Computed values

ReMoS4 in P-6m2, at 2 gigapascals
functional: PBE+D3(BJ)
volume: 16.4 Å³/atom

Ru3Nb2N5 in R-3m, on the lattice of Ti3Nb2N5
functional: PBE
mean distance to the nearest neighbour: 2.085 Å
mean distance from the Ru site to its 6 nearest neighbours: 2.139 Å

PdCoGe2 in P21, with the lattice vectors of RuPdGe2
functional: PBEsol
density of states within about 0.2 eV of the Fermi level: 0.517 states/eV per atom

anatase-type ZrO2 in I41/amd, +3% [001] uniaxial strain, lateral dimensions fixed
functional: PBEsol
mean distance to the nearest neighbour: 2.079 Å
shortest distance from Zr to its first shell of neighbours: 2.079 Å
longest distance from Zr to its first shell of neighbours: 2.179 Å

Pd2NiP in I-4
functional: PBE
lattice constant a: 9.547 Å
lattice constant c: 4.702 Å

Ga2NSb in P-4m2
functional: PBE
density: 5.823 g/cm³
mean distance to the nearest neighbour: 2.226 Å
lattice constant a: 3.679 Å
lattice constant c: 5.799 Å
mean distance from the N site to its 4 nearest neighbours: 2.080 Å

CdI2, 2D sheet
functional: rSCAN
mean in-plane Young's modulus of the sheet: 24.31 N/m

SnCdGe2O7 in C2, under biaxial strain of -1.6% in the (001) plane
functional: r2SCAN
hole mass (harmonic mean over directions): 2.251 m_e
energy relative to the unstrained cell: 3.808 meV/atom
mean in-plane stress, positive in tension: -2.759 GPa